Calculated properties

ordered Ba0.25Ca0.75Se [P4/mmm, tetragonal], at 2 GPa / LDA / calculated direct band gap: 1.525 eV
ordered BeS0.5Se0.5 [P-4m2, tetragonal], -1.6% uniaxial strain along [110] / PBEsol+D3(BJ) / calculated direct band gap: 2.447 eV
Sr2MgSb2 [Cmc21, orthorhombic], -0.8% uniaxial strain along [001] / DD-r²SCANH / calculated direct band gap: 1.945 eV
half-Heusler TaRuSb / HSE03 / calculated direct band gap: 2.432 eV